First-principles data

DD-r2SCANH predicts that GeSi4C5 [Imm2, #44] (fixed SnSi4C5 cell) has a calculated Eg of 2.53 eV.

Experimentally, Se (R-3) has a band gap of 1.9 eV (rhombohedral (Se6 rings)). OFR2 gives Se [R-3, #148] a calculated Eg of 1.20 eV.

HSE06 gives PdAu2Zn2 [R-3m, #166] a calculated Eg of 0.00 eV.

HSE06 predicts that Pb3Si4Ge7 [R3m] has a calculated Eg of 0.00 eV.

HISS gives Mg3ZnS3Te [Pm, #6] a calculated Eg of 3.34 eV.

HSE06 predicts that Sr6Cu2AuBi3 [Immm] (on the lattice of Ca6Cu2AuBi3) has a calculated Eg of 0.19 eV.

Measurements on unstrained VB (Cmcm) find a band gap of 0 eV (metallic, no gap). MN12-L gives CrB-type VB (uniaxially strained by -1.6% along [010]) a calculated Eg of 0.00 eV.

GGA-PBEsol predicts that HfWO4 [Cmmm, #65] has a calculated Eg of 0.00 eV.